Ba8HfTi7O24 (I4mm), (101) surface; DFT-r2SCAN; surface energy: 1.30 J/m2
Ho₂NiSi(100) surface (#11), spin-unpolarized; DFT-r2SCAN; surface energy: 0.93 J/m2
Ag₂Ta(101̄1) surface (#191); DFT-r2SCAN; surface energy: 1.72 J/m2
C₂Nb₂Ti(101̄) surface (#15); DFT-r2SCAN; surface energy: 2.01 J/m2
Fe3Al2Ge (P63/mmc), (20-23) surface; DFT-r2SCAN; surface energy: 1.65 J/m2
AcNaS₂(102) surface (#141); r²SCAN+rVV10 (remark: perhaps lowered by a distortion); surface energy: 0.65 J/m2
sodium dimolybdate(001) surface (#64); DFT-r2SCAN; surface energy: 0.45 J/m2
PbS₂Sn(001) surface (#26); r²SCAN+rVV10; surface energy: 0.33 J/m2
BeGaPSe(112̄0) surface (#160); DFT-r2SCAN; surface energy: 0.75 J/m2
Ho₂O₂Se(105) surface (#139); DFT-r2SCAN; surface energy: 0.99 J/m2
Ga₃N₄Y(111̄) surface (#8); DFT-r2SCAN; surface energy: 1.23 J/m2
SrZnSn2 (P21/m), (100) surface; DFT-r2SCAN; surface energy: 0.53 J/m2
Co2GaSn (Fm-3m), (211) surface; DFT-r2SCAN; surface energy: 1.26 J/m2
BeH₅Na₃(112) surface (#140); DFT-r2SCAN (remark: perhaps lowered by a distortion); surface energy: 0.35 J/m2
C₅NbTa₂Ti₂(301) surface (#12); DFT-r2SCAN; surface energy: 1.75 J/m2
AgAu(022̄1) surface (#166); DFT-r2SCAN; surface energy: 0.99 J/m2
MgCdZn2Te4 (I-42m), (001) surface; r²SCAN+rVV10; surface energy: 0.48 J/m2
sodium thioarsenate(411) surface (#217); DFT-r2SCAN (remark: may be polar); surface energy: 0.47 J/m2
SrBiO3 (P21/c), (100) surface; DFT-r2SCAN; surface energy: 0.73 J/m2
BNi₆Sc₂(100) surface (#225); DFT-r2SCAN; surface energy: 2.10 J/m2
AsFeO₃(001) surface (#62); DFT-r2SCAN; surface energy: 0.02 J/m2
vuorelainenite (MnO₄V₂), (111) surface; DFT-r2SCAN; surface energy: 1.53 J/m2
MnAu (P4/mmm), (112) surface; DFT-r2SCAN; surface energy: 1.33 J/m2
L10 CoNi(101) surface; DFT-r2SCAN; surface energy: 2.28 J/m2
AuLa(210) surface (#62); DFT-r2SCAN; surface energy: 0.82 J/m2
CdO₄V₂(210) surface (#227); DFT-r2SCAN; surface energy: 1.32 J/m2
CaI₄Na₂(100) surface (#65); r²SCAN+rVV10; surface energy: 0.26 J/m2
S₈Zr₂₁(210) surface (#87); DFT-r2SCAN; surface energy: 1.63 J/m2
Ni3Ir2 (R-3m), (01-18) surface; DFT-r2SCAN; surface energy: 2.40 J/m2
Fe₅Ge(112̄0) surface (#164); DFT-r2SCAN; surface energy: 2.03 J/m2
BaMgO₂(101̄2) surface (#152); DFT-r2SCAN; surface energy: 1.10 J/m2
ordered MgSn₀.₅Ge₀.₅N₂(010) surface (#31); DFT-r2SCAN; surface energy: 1.36 J/m2